Computed values

DFT (PBE) run on ZrSnTe4, free-standing 2D crystal finished: work function Φ = 5.25 eV